crystal & system & method & remark & ¹⁷O quadrupolar coupling constant C_Q [MHz] \\
\hline
reduced-density amorphous InGaZnO$_{4}$ (ρ = 4.75 g cm⁻³) & O atom (bonded to 1 In and 2 Zn; 2.31 Å from the defect) at an O vacancy (charge +2; the missing O was bonded to 1 In and 1 Ga; nearest metals In at 2.4 Å, Ga at 2.5 Å, In at 3.0 Å, Ga at 3.3 Å and Zn at 3.3 Å) & HSE06 on r²SCAN geometries & such values missed their lab check; a learned potential made the glass; includes a lasting rearrangement of the glass & 4.76 \\